Simulation summary

formula, symmetry, system, method, remark, result, experiment
HfZrGe4Si2O16, C2/m, -, SevenNet-l3i5 (machine-learned potential), -, E_f -2.23 eV/atom, -
GeNi3PtSi3, "Pm, no. 6", -, PET-OMat-S (machine-learned potential), -, E_f -0.47 eV/atom, -
MnP-type NiSi, Pnma, "As substituting for Si, 25% As", RPBE+SOC, -, electronic density of states near the Fermi level (within about 0.4 eV) 0.370 states/eV per atom, -
Mo2W(001) slab, "Cmcm, no. 63", film thickness 11.1 Å, LDA, -, workfunction 4.50 eV, -
AlGaS3, R3c, -, PBEsol, -, bulk modulus 101 GPa, -
delafossite AgInO2, R-3m, "Pb substituting for Ag, 1 in 7", PBE+D3(BJ), doubtful: it includes the strain energy of another functional's geometry, substitution energy E_sub -0.14 eV, -
1T-platinum(IV) selenide, "P-3m1, no. 164", "2D sheet, layer count 4", PBE, -, workfunction 4.76 eV, -
Ti2N2O, Cmc21, "neutral O vacancy, 30-atom cell, from the pure elements", r2SCAN, doubtful: it includes the strain energy of another functional's geometry, defect formation enthalpy ΔH_f 6.37 eV, -
cadmium dichloride, "R-3m, no. 166", "2D sheet, 1L", PBEsol+D3(BJ), -, E_vac − E_CBM 4.13 eV, -
Hf2N3Nb(001) slab, "Immm, no. 71", film thickness 9.5 Å, PBE, -, electronic density of states near the Fermi level (within about 0.2 eV) 0.511 states/eV per atom, -
W2ReO9, Cmmm, "neutral O vacancy (site 3 of 4), 24-atom cell, from the pure elements", PBEsol, -, defect formation enthalpy ΔH_f 4.44 eV, -
NbTa(100) slab, "Cmmm, no. 65", film thickness 6.5 Å, PBE, -, electronic density of states near the Fermi level (within about 0.2 eV) 1.434 states/eV per atom, -
AlGaMn2(110) slab, "Pmmm, no. 47", film thickness 8.7 Å, PW91, -, density of states at the Fermi energy 0.739 states/eV per atom; maximum local spin moment 3.116 μB, -
Hf4ZrN5, Immm, "(010) surface, 6.8 Å film", PBEsol, -, workfunction 2.37 eV, -
Ge5N8Si, "Pm, no. 6", -, r2SCAN, -, cell volume per atom 12.0 Å³ per atom, -
Ga2Al3As4Sb, R3m, "(11-20) surface, 4.1 Å film", PBEsol, -, mean nearest-neighbour distance 2.426 Å; slab thickness between the outermost nuclei 3.045 Å; shortest interatomic distance 2.393 Å, -
ZnGeN2, R3m, "(11-20) surface, 9.7 Å film", PET-OMAD-S (machine-learned potential), -, surface energy 1.24 J/m^2, -
Ag3Zn(0001) slab, "P63/mmc, no. 194", film thickness 9.3 Å, r2SCAN, doubtful, electronic density of states near the Fermi level (within about 0.2 eV) 0.314 states/eV per atom, -
scheelite lutetium vanadate, -, "Vac_{O}^{×} center, 24 atoms/cell", PBE, -, total spin magnetic moment of the cell 1.999 μB; maximum local spin moment 1.337 μB, -
wurtzite CdS, P63mc, "(11-20) surface, 8.4 Å film", HSE06, -, calculated VBM–CBM gap 2.84 eV, "bulk CdS (wurtzite, P63mc): band gap = 2.42 eV (at Γ)"
rock-salt zirconium(III) nitride(001) slab, "Fm-3m, no. 225", film thickness 6.8 Å, PBE, -, electronic density of states near the Fermi level (within about 0.2 eV) 0.319 states/eV per atom, -
C2TiV, "P4/mmm, no. 123", "Vac_{C}^{×} center (next to 4 Ti and 2 V), 32-atom cell, μ_i = μ_i(pure element)", MACE-MPA-0 (machine-learned potential), -, defect formation enthalpy ΔH_f 0.26 eV, -
ilmenite NaSbO3, R-3, "(11-20) surface, 5.3 Å film", optB88-vdW, doubtful: it includes the strain energy of another functional's geometry, surface energy 0.98 J/m^2, -
HfZr2TiN4, Pmm2, "neutral N vacancy (site 1 of 4), 32-atom cell, from the pure elements", PBEsol, -, defect formation enthalpy ΔH_f 3.36 eV, -
silicon(IV) oxide(010) slab, "Cc, no. 9", film thickness 13.2 Å, LDA, -, E_vac − E_CBM 5.38 eV, SiO2 (phase not stated): electron affinity = 0.9 eV
zinc-blende aluminium arsenide, "F-43m, no. 216", -, PBE+D3(BJ), -, bulk modulus 72 GPa, bulk modulus = 77 GPa (zincblende)
SnGeS2Se2, C2/m, "sheet, 1 layer", r²SCAN+D3(BJ), -, E_vac − E_CBM 5.58 eV, -
CuPt-ordered AlAs2Ga(11-20) slab, -, film thickness 6.1 Å, r2SCAN, -, ionization energy 5.46 eV, -
FeSi-type AuBe, -, -, AM05, doubtful: it includes the strain energy of another functional's geometry, E_f -0.20 eV/atom, -
CdSe3Te2Zn4(11-20) slab, "R3m, no. 160", film thickness 8.3 Å, PET-OMAD-S+D3(BJ) (machine-learned potential), -, surface energy 0.49 J/m^2, -
tetragonal hafnium(IV) oxide, -, -, r2SCAN, -, a-axis lattice constant 3.577 Å; cell parameter along the c axis 5.202 Å; volumetric mass density 10.50 g/cm^3; mean nearest-neighbour distance 2.059 Å; shortest interatomic distance 2.059 Å, HfO2 (phase not stated): density = 10.108 g/cm³ (X-ray diffraction)
α-V2O5, Pmmn, "N substituting for O (1-fold site), 5% N", LDA, -, total spin magnetic moment of the cell 1 μB; maximum local spin moment 0.744 μB, -